When the Ta$_\text{Hf}$-Sr$_\text{Hf}$ complex in HZO in Pc (polar orthorhombic phase, Hf and Zr in alternate (001) planes, charge -2, spin 1/2, about C1 symmetry, nucleus: O with 1 Ta at 2.13 Å, 2 Zr at 2.17 to 2.20 Å and 1 Hf at 2.24 Å, 2.13 Å from the atom with the most spin) is calculated with DD-PBE0 on HSE06 geometries, the ¹⁷O Fermi contact term is 0.84 MHz, the anisotropic ¹⁷O hyperfine coupling constant b (A∥ = a + 2b) is -3.79 MHz, the eQV_zz/h at the ¹⁷O nucleus is 0.91 MHz and the local spin population from Voronoi analysis is 0.042 electrons.

When the Zr$_\text{Hf}$-In$_\text{Hf}$ complex in monoclinic hafnia in P2$_{1}$/c (charge +1, spin 1, about C1 symmetry, nucleus: O with 2 Hf at 2.07 to 2.10 Å and 1 In at 2.08 Å, 2.77 Å from the atom with the most spin) is calculated with HSE06, the ¹⁷O Fermi contact term is -6.84 MHz, the anisotropic ¹⁷O hyperfine coupling constant b (A∥ = a + 2b) is 3.14 MHz, the eQV_zz/h at the ¹⁷O nucleus is -2.87 MHz, the EFG asymmetry (V$_{xx}$ − V$_{yy}$)/V$_{zz}$ is 0.53, the local spin population from Voronoi analysis is 0.069 electrons and the s-orbital spin population in the atom's PAW sphere is 0.002 electrons.

When Mg on Zr's site next to Ta on Zr's site in monoclinic ZrO2 in P21/c (charge 0, spin 1/2, about C1 symmetry, nucleus: O with 2 Zr at 2.02 Å and 1 Mg at 2.12 Å, 2.73 Å from the atom with the most spin) is calculated with HSE06 (remark: this charge is never the stable one), the ¹⁷O Fermi contact term is -5.85 MHz, the anisotropic ¹⁷O hyperfine coupling constant b (A∥ = a + 2b) is -5.76 MHz, the eQV_zz/h at the ¹⁷O nucleus is 1.06 MHz, the EFG asymmetry (V$_{xx}$ − V$_{yy}$)/V$_{zz}$ is 0.20, the local spin population from Voronoi analysis is 0.031 electrons and the s-orbital spin population in the atom's PAW sphere is 0.001 electrons.

When the Sb$_\text{Ga}$ defect in monoclinic gallium(III) oxide (charge +1, spin 1/2, on the Ga site with 6 O at a mean 2.00 Å, about Cs symmetry, nucleus: O with 2 Ga at 1.86 to 1.99 Å and 1 Sb at 2.05 Å, 2.05 Å from the atom with the most spin, mean of 2 alike) is calculated with HSE06 (remark: this charge is never the stable one), the ¹⁷O Fermi contact term is -108 MHz, the anisotropic ¹⁷O hyperfine coupling constant b (A∥ = a + 2b) is -16.5 MHz, the eQV_zz/h at the ¹⁷O nucleus is 5.58 MHz, the EFG asymmetry (V$_{xx}$ − V$_{yy}$)/V$_{zz}$ is 0.30, the local spin population from Voronoi analysis is 0.102 electrons and the s-orbital spin population in the atom's PAW sphere is 0.012 electrons.

When N on O's site next to interstitial Cu in alpha-Al2O3 in R-3c (charge +3, spin 3/2, about C1 symmetry, nucleus: O with 4 Al at 1.90 to 2.13 Å and 1 Cu at 1.92 Å, 2.74 Å from the atom with the most spin, mean of 2 alike) is calculated with r2SCAN on HSE06 geometries (remark: in a test radical the isotropic part was over 25% off the all-electron value), the ¹⁷O Fermi contact term is -15.2 MHz and the anisotropic ¹⁷O hyperfine coupling constant b (A∥ = a + 2b) is -9.55 MHz.

We ran r2SCAN on HSE06 geometries on Se on O's site in bixbyite In2O3 in Ia-3 (charge +1, spin 1/2, about C1 symmetry, nucleus: O with 4 In at 2.13 to 2.27 Å, 3.19 Å from the atom with the most spin) (remark: this charge is never the stable one; in a test radical the isotropic part was over 25% off the all-electron value) and found that its ¹⁷O Fermi contact term is -25.0 MHz and its anisotropic ¹⁷O hyperfine coupling constant b (A∥ = a + 2b) is -9.57 MHz.

When the Va$_\text{O}$-La$_\text{Hf}$ complex in hafnon (hafnium orthosilicate) (charge 0, spin 1/2, about Cs symmetry, nucleus: O with 1 Si at 1.61 Å, 1 Hf at 2.16 Å and 1 La at 2.31 Å, 5.65 Å from the atom with the most spin) is calculated with PBEsol on HSE06 geometries (remark: this charge is never the stable one), the ¹⁷O Fermi contact term is -7.25 MHz, the anisotropic ¹⁷O hyperfine coupling constant b (A∥ = a + 2b) is -0.94 MHz, the eQV_zz/h at the ¹⁷O nucleus is -2.63 MHz and the local spin population from Voronoi analysis is 0.006 electrons.

We ran r2SCAN on HSE06 geometries on F on O's site next to Zr on La's site in hexagonal La2O3 in P-3m1 (charge -1, spin 1/2, on the O site with 6 La at a mean 2.73 Å, about C1 symmetry, nucleus: O with 4 La at 2.31 to 2.38 Å, 2.38 Å from the atom with the most spin) (remark: the cell is far too small for this state; in a test radical the isotropic part was over 25% off the all-electron value) and found that its ¹⁷O Fermi contact term is -3.94 MHz and its anisotropic ¹⁷O hyperfine coupling constant b (A∥ = a + 2b) is -3.68 MHz.

When C on Si's site next to S on O's site in α-quartz SiO2 in P3221 (charge +1, spin 1/2, about C1 symmetry, nucleus: O with 2 Si at 1.61 Å, 3.17 Å from the atom with the most spin) is calculated with HSE06, the ¹⁷O Fermi contact term is -7.75 MHz, the anisotropic ¹⁷O hyperfine coupling constant b (A∥ = a + 2b) is -2.24 MHz, the eQV_zz/h at the ¹⁷O nucleus is -5.35 MHz, the EFG asymmetry (V$_{xx}$ − V$_{yy}$)/V$_{zz}$ is 0.21, the local spin population from Voronoi analysis is 0.018 electrons and the s-orbital spin population in the atom's PAW sphere is 0.001 electrons.

When Cu on Sn's site in rutile SnO2 in P42/mnm (charge 0, spin 3/2, about C2v symmetry, nucleus: O with 1 Cu at 1.92 Å and 2 Sn at 2.05 Å, 1.92 Å from the atom with the most spin) is calculated with DD-PBE0 on HSE06 geometries (remark: the ground state is unsure), the ¹⁷O Fermi contact term is -27.1 MHz, the anisotropic ¹⁷O hyperfine coupling constant b (A∥ = a + 2b) is -9.33 MHz, the eQV_zz/h at the ¹⁷O nucleus is 7.85 MHz and the local spin population from Voronoi analysis is 0.163 electrons.

When the H$_\text{i}$-H$_\text{i}$ complex in α-quartz germania (charge +1, spin 1/2, about C1 symmetry, nucleus: O with 2 Ge at 1.73 to 1.74 Å, 1.74 Å from the atom with the most spin) is calculated with PBEsol on HSE06 geometries (remark: this charge is never the stable one), the ¹⁷O Fermi contact term is -115 MHz, the anisotropic ¹⁷O hyperfine coupling constant b (A∥ = a + 2b) is -6.93 MHz, the eQV_zz/h at the ¹⁷O nucleus is -8.21 MHz and the local spin population from Voronoi analysis is 0.052 electrons.

We ran PBEsol on HSE06 geometries on the Va$_\text{Y}$-N$_\text{O}$ complex in cubic yttria in Ia$\bar{3}$ (charge 0, spin 1, on the Y site with 6 O at a mean 2.28 Å, about C1 symmetry, nucleus: O with 3 Y at 2.13 to 2.24 Å, 3.56 Å from the atom with the most spin) and found that its ¹⁷O Fermi contact term is -0.78 MHz, its anisotropic ¹⁷O hyperfine coupling constant b (A∥ = a + 2b) is -0.68 MHz, its eQV_zz/h at the ¹⁷O nucleus is -0.71 MHz and its local spin population from Voronoi analysis is 0.009 electrons.

When the Va$_\text{Mg}$-Ti$_\text{Mg}$ complex in magnesia (charge -2, spin 1, about C2v symmetry, nucleus: O with 6 Mg at 2.10 to 2.12 Å, 4.76 Å from the atom with the most spin, mean of 4 alike) is calculated with DD-PBE0 on HSE06 geometries, the ¹⁷O Fermi contact term is -0.27 MHz, the anisotropic ¹⁷O hyperfine coupling constant b (A∥ = a + 2b) is -0.12 MHz, the eQV_zz/h at the ¹⁷O nucleus is 0.08 MHz and the local spin population from Voronoi analysis is 0.000 electrons.

We ran HSE06 on the Mg$_\text{Ti}$-Al$_\text{Ti}$ complex in rutile titania in P4$_{2}$/mnm (charge 0, spin 1/2, about C1 symmetry, nucleus: O with 1 Ti at 1.80 Å, 1 Al at 1.85 Å and 1 Mg at 2.04 Å, 2.5 Å from the atom with the most spin) (remark: a lower, rearranged state exists) and found that its ¹⁷O Fermi contact term is 1.86 MHz, its anisotropic ¹⁷O hyperfine coupling constant b (A∥ = a + 2b) is -5.19 MHz, its eQV_zz/h at the ¹⁷O nucleus is 1.68 MHz, its EFG asymmetry (V$_{xx}$ − V$_{yy}$)/V$_{zz}$ is 0.49, its local spin population from Voronoi analysis is 0.030 electrons and its net p-electron spin within the atom's projector augmented-wave sphere is 0.027 electrons.

When the Na$_\text{Zn}$-N$_\text{O}$ complex in zinc(II) oxide (charge -1, spin 1/2, about C3v symmetry, nucleus: O with 4 Zn at 1.96 to 1.99 Å, 3.29 Å from the atom with the most spin, mean of 6 alike) is calculated with PBEsol on HSE06 geometries, the ¹⁷O Fermi contact term is 2.06 MHz, the anisotropic ¹⁷O hyperfine coupling constant b (A∥ = a + 2b) is -0.26 MHz, the eQV_zz/h at the ¹⁷O nucleus is -0.38 MHz and the local spin population from Voronoi analysis is -0.001 electrons.